Ga1 Nd3 O6 in Cmc21 | HSE06 with independent particles | Abbe number on HSE06's bands: 43.7 | electronic permittivity by independent particles on HSE06's bands: 3.64
PtS2 (platinum disulfide) in R-3m, carriers: electrons | a model fitted to full electron-phonon transport (PBEsol, on bands fitted to HSE06's, with spin-orbit coupling) | best power factor with electrons, as a mean over directions, by a model fitted to full matrix elements: 38 μW/(cm K²)
defect chalcopyrite HgAl2Te4 | r2SCAN | Debye mean of the sound speeds: 1.97 km/s | highest sound speed in any direction: 3.41 km/s | lowest sound speed in any direction: 1.37 km/s | acoustic impedance of a polycrystal: 17.3 MRayl | least lattice thermal conductivity at 300 K by Cahill's model: 0.36 W/(m K)
TaSe in R-3m | r2SCAN+rVV10 | plasma frequency along a: 2.05 eV | plasma frequency along b: 2.05 eV | plasma frequency along c: 0.64 eV | highest plasma frequency of any direction: 2.05 eV
Sc5 Se6 in C2/m | r2SCAN+rVV10 | net magnetic moment: 0.0 μB/atom
Ag2 Sn2 Sr1 in I4/mmm | r2SCAN | density: 7.00 g/cm³ | energy above competing phases: -15 meV/atom | states at Fermi level: 0.31 per eV per atom
Nb2PdAl3 in P63/mmc | r2SCAN | density: 6.62 g/cm³ | energy above competing phases: -64 meV/atom | cohesive energy: 5.26 eV/atom | states at Fermi level: 0.24 per eV per atom
O4 Sr2 Th1(010) surface in Pbam | r2SCAN | surface energy: 0.9 J/m2
chalcopyrite zinc germanium arsenide(110) surface | r2SCAN | ionization energy: 5.2 eV
sinhalite (MgAlO(BO3)) | r2SCAN | shear modulus: 92 GPa | Young's modulus: 235 GPa
Ba2 Co1 O9 Se3 in P-1 | r2SCAN+U | formation energy: -1.8 eV/atom
ScPt2Si in Pnma | anisotropic Eliashberg theory in r2SCAN | superconducting temperature by anisotropic Eliashberg theory in r2SCAN: 0.0 K
Ge1 Mg1 O8 P2 in C2/m | HSE06 | lattice thermal conductivity along a at 300 K by the Boltzmann equation in HSE06: 6.99 W/(m K) | lattice thermal conductivity along b at 300 K by the Boltzmann equation in HSE06: 9.17 W/(m K) | lattice thermal conductivity along c at 300 K by the Boltzmann equation in HSE06: 3.91 W/(m K) | free path beyond which half of the heat is carried at 300 K by the Boltzmann equation in HSE06: 20.1 nm | mean lattice thermal conductivity with one isotope of each element at 300 K by the Boltzmann equation in HSE06: 6.78 W/(m K) | share of the heat-carrying phonons' scattering that is by four-phonon collisions at 300 K by the Boltzmann equation in HSE06: 12.7 %
Cu6TaNbSe8 in F-43m | r2SCAN | shear modulus: 25 GPa | Young's modulus: 61 GPa
O32 V1 Zr15 in P1 | r2SCAN+U (remark: without LO-TO splitting) | highest zone-center phonon frequency: 797 cm-1
Cd1 Ge1 K2 Te4 in I-42m | r2SCAN+rVV10 | bulk modulus: 22 GPa